Simulation summary

With HSE06 on r2SCAN geometries, we obtain for an extra In atom in organosilicate glass (SiCOH) with one methyl group to three Si (mean over cells' lowest sites) (remark: not checked against measurements; the glass is a bond-switching model) a transition level above valence band (+2/+1) of 0.22 eV and a transition level above valence band (+1/0) of 5.21 eV.
Calculations on Fe_{Al} in rhombohedral aluminum fluoride with HSE06 hybrid DFT (remark: less sure for a partly filled d or f shell; a charge may not be stable; the carriers may be the host's own; the host's gap may be too narrow; this method missed its lab check) yield a transition level above valence band (+2/+1) of 0.08 eV and a transition level below conduction band (+2/+1) of 10.46 eV.
Calculations on As_{Y} in trigonal yttrium oxyfluoride with DD-RSH-CAM (remark: the host's gap may be too wide) yield a transition level above valence band (+2/0) of 4.07 eV, a transition level below conduction band (+2/0) of 4.45 eV, a transition level above valence band (0/-2) of 6.13 eV and a transition level below conduction band (0/-2) of 2.40 eV.
Calculations on an interstitial Cd impurity in carbon-doped silicon oxide (SiCOH) with 2 CH3 per 3 Si (lowest-energy site per supercell, averaged over supercells) with HSE06 on r2SCAN geometries (remark: not checked against measurements; the glass is a bond-switching model) yield a transition level above valence band (+2/+1) of 2.33 eV and a transition level above valence band (+1/0) of 2.64 eV.
With r2SCAN meta-GGA, we obtain for Hg_{Mg} in B1 magnesium oxide (lowest-energy configuration for each charge state) (remark: one charge would lose its carrier to a band; not checked against measurements) a transition level above valence band (+2/+1) of -0.04 eV, a pressure coefficient of the transition level's height above the valence band (+2/+1) of -4 meV/GPa and a pressure coefficient of the transition level's depth below the conduction band (+2/+1) of 66 meV/GPa.
Calculations on S monovacancy in a freestanding 1T-phase PtS2 monolayer with rev-vdW-DF2 (remark: such values missed their lab check) yield a transition level above valence band (-1/-2) of 2.61 eV, a transition level below conduction band (-1/-2) of -0.85 eV and a transition level relative to the vacuum level (-1/-2) of -3.95 eV.
With HSE06 hybrid DFT, we obtain for Co_{Ga} in beta-gallium oxide (space group C2/m, #12) (lowest-energy configuration for each charge state) (remark: the spin is unsure; not checked against measurements) a transition level above valence band (0/-1) of 2.48 eV, a pressure coefficient of the transition level's height above the valence band (0/-1) of 51 meV/GPa and a pressure coefficient of the transition level's depth below the conduction band (0/-1) of -5 meV/GPa.
With DD-r2SCAN, we obtain for Sr_{Hf} in baddeleyite-type hafnium oxide (total magnetization (μB): 2 for q = +2, 1 for q = +1, metastable minimum for q = +2) (remark: the host itself traps this carrier about as well) a transition level above valence band (+2/+1) of 0.75 eV and a transition level below conduction band (+2/+1) of 5.84 eV.
Calculations on Fe on C's site in 4H-SiC (space group P63mc) (on the 2a site with 4 Si neighbours at a mean 1.89 Å) with r2SCAN with HSE06 band edges (remark: less sure for a partly filled d or f shell; an unsure finite-size correction; the host's gap may be too narrow; this method missed its lab check) yield a transition level above valence band (+3/+2) of 0.30 eV and a transition level below conduction band (+3/+2) of 2.84 eV.
Calculations on Ge_{As} in α-arsenic telluride (Wyckoff letter i, multiplicity 4, bonded to 6 Te, mean bond length 2.87 Å) with DD-RSH-CAM (remark: spin-orbit coupling matters here, and is left out; may be too deep; a charge may not be stable; this method missed its lab check) yield a transition level above valence band (0/-1) of 0.14 eV and a transition level below conduction band (0/-1) of 0.47 eV.
With HSE06 hybrid DFT, we obtain for N_{C} in diamond (carbon) (remark: the host's gap may be too narrow; this method missed its lab check) a transition level above valence band (+1/0) of 3.45 eV, a transition level below conduction band (+1/0) of 1.85 eV, a transition level above valence band (0/-1) of 4.55 eV and a transition level below conduction band (0/-1) of 0.75 eV. Experimentally, C (diamond, Fd-3m) has a defect level below the conduction band of 1.7 eV (for N, deep donor).
With DD-r2SCAN, we obtain for Al_{N} in w-aluminum nitride (lowest-energy configuration for each charge state) (remark: not checked against measurements) a transition level above valence band (+1/0) of 4.15 eV, a pressure coefficient of the transition level's height above the valence band (+1/0) of 14 meV/GPa and a pressure coefficient of the transition level's depth below the conduction band (+1/0) of 30 meV/GPa.